Bi$_{10}$Te$_{3}$ [R$\bar{3}$m, #166]
functional: r2SCAN
energy of the cheapest swap of two unlike atoms: 0.12 eV

InCs$_{3}$O$_{3}$ [C2/m, #12]
functional: r2SCAN
binding energy of a hydrogen-like donor: 60.4 meV
orbital radius of a hydrogen-like donor: 9.9 Å
static permittivity that screens a point charge: 13.2

MoNb$_{17}$Ti$_{6}$O$_{36}$ [P1, #1]
functional: r²SCAN+U
density: 5.37 g/cm³
energy above competing phases: 21 meV/atom

hexagonal GaN, Ga-site Cu
functional: the study of a defect (r²SCAN, against HSE06's band edges)
defect's formation energy in mid-gap, under the growth that favours it: 3.97 eV

Pd$_{5}$Ca$_{2}$P$_{2}$ [P4/mmm, #123]
functional: r2SCAN
formation energy: -0.86 eV per atom

Ag2GaBS4 [I-4]
functional: r2SCAN
calculated least direct gap: 2.26 eV

Zr$_{4}$YN$_{6}$ [Cmcm, #63], dilute In dopant
functional: r2SCAN
heat of solution of In on Y's site: 1.74 eV
heat of solution of In on Y's site at saturation: 1.74 eV
change of volume by one atom of In on Y's site: -1.6 Å³

Nb4W2Mo3 [I4/mmm]
functional: r2SCAN
net magnetic moment: 0.00 μB per atom